Simulation summary

Task: estimate the HSE06 ΔSCF result for an O atom (bonded to 3 Hf at 1.92 to 2.13 Å; 3.9 Å from the defect's centre; 3.2 Å into the amorphous HfO2 from the other interface) at an O vacancy (charge +2; 5.5 Å into the amorphous HfO2 from the interface) in a stack of amorphous HfO2 on amorphous SiO2 (remark: atoms' shifts narrowly missed their lab check; one small model of the interface).
Answer: ΔEB(O 1s) referenced to the average line position inside the a-HfO2 layer without the defect 0.35 eV

Task: estimate the PBEsol ΔSCF on r²SCAN+rVV10 geometries result for a surface O atom (bonded to 2 La, and to Ta of the adsorbate; level with the adsorbate-free surface's top heavy atom) beside the adsorbed product of the step O-H* + O-Ta(NMe2)4* → (O)2Ta(NMe2)3* + HNMe2 (earlier: Ta(NMe2)5 binds at O-H and loses NMe2 as HNMe2) on hydroxyl-covered hexagonal La2O3(0001) bearing 10.0 OH groups per square nanometer (coverage 0.83 per nm²) (remark: its lab check passed, but had no case like this; one of several forms of this termination; the surface is metastable, as it has a lower form; the substrate's O line converged slowly; the product may have lower forms; a little less sure, as it converged slowly).
Answer: oxygen 1s core-electron binding energy shift (ΔCEBE) from the same level in the substrate 0.53 eV

Q: What does r²SCAN ΔSCF on HSE06 geometries give for an O atom (bonded to 3 Hf at 2.00 to 2.21 Å; 3.5 Å from the defect's centre; 4.4 Å into the amorphous Hf0.5Zr0.5O2 from the interface) at interstitial H (charge -1; 3.0 Å into the amorphous Hf0.5Zr0.5O2 from the interface) in a stack of a-Hf0.5Zr0.5O2 on a-SiO2 (remark: atoms' shifts narrowly missed their lab check; one small model of the interface)?
A: The O 1s chemical shift relative to the same atom in the absence of the defect is -0.12 eV.

Q: What does r²SCAN ΔSCF give for an O atom (neighbours Ga at 1.87 Å (which has 3 O), Ga at 1.89 Å (4 O), Zn at 2.05 Å (4 O); 2.21 Å from the defect) at an O vacancy holding one H (charge -1; as H on metal; the missing O was bonded to 1 In, 1 Ga and 1 Zn; nearest metals Zn at 1.7 Å, In at 2.0 Å, Ga at 2.6 Å, Ga at 3.4 Å and Ga at 3.6 Å) in a-InGaZnO4 obtained at a quenching rate of 3 K ps⁻¹ (remark: not checked against measurements; a learned potential made the glass; metals trap two of the electrons, and in HSE06 such forms are almost never as stable as charge +1; without the cell's charged background, about 0.2 eV higher per unit of positive charge)?
A: The XPS chemical shift ΔEb of the O 1s level relative to its mean in the defect-free film is -0.30 eV.